Simulation summary

HSE06-D3//r2SCAN+rVV10 predicts that adsorbed MoOCl4 on unpassivated Si(100) with a p(2×2) buckled-dimer reconstruction (coverage 0.85 per nm², reacted: split into MoOCl2 (on Si) and 2 × Cl (on Si), 2 Mo-Cl bonds opened) (remark: the same calculation in r2SCAN+rVV10 missed its lab check; other products may be lower) has a reactive adsorption energy from the gas (negative if exothermic) of -5.91 eV.